First-principles data

With r2SCAN, we obtain for ThRuIn (space group C2/m) an absorption of a small sphere in water (400 to 700 nm) of 13 μm²/μm³ and an absorption of a small sphere in water (700 to 1350 nm) of 5.5 μm²/μm³. With r2SCAN, we obtain for LaSc₃Ga₄ (space group Pmma) an absorption of a small sphere in water (400 to 700 nm) of 13 μm²/μm³ and an absorption of a small sphere in water (700 to 1350 nm) of 4.6 μm²/μm³. Calculations on SmMgPt (space group P6̄2m) with r2SCAN yield an absorption of a small sphere in water (400 to 700 nm) of 23 μm²/μm³ and an absorption of a small sphere in water (700 to 1350 nm) of 6.3 μm²/μm³. Calculations on La₅GeS₅ (space group C2/m) with r2SCAN+rVV10 yield an absorption of a small sphere in water (400 to 700 nm) of 9.5 μm²/μm³ and an absorption of a small sphere in water (700 to 1350 nm) of 7.5 μm²/μm³. With r2SCAN, we obtain for Rh₄ZnB₃ (space group Pmmm) an absorption of a small sphere in water (400 to 700 nm) of 16 μm²/μm³ and an absorption of a small sphere in water (700 to 1350 nm) of 7.0 μm²/μm³. Calculations on CaZrZn₁₇ (space group R3m) with r2SCAN yield an absorption of a small sphere in water (400 to 700 nm) of 9.0 μm²/μm³ and an absorption of a small sphere in water (700 to 1350 nm) of 4.0 μm²/μm³. With r2SCAN, we obtain for Y₂Ni₃Zn (space group P6₃/mmc) an absorption of a small sphere in water (400 to 700 nm) of 16 μm²/μm³ and an absorption of a small sphere in water (700 to 1350 nm) of 4.5 μm²/μm³. With r2SCAN, we obtain for La3Cu2Zn2P4 (space group P-3m1) an absorption of a small sphere in water (400 to 700 nm) of 12 μm²/μm³ and an absorption of a small sphere in water (700 to 1350 nm) of 4.4 μm²/μm³.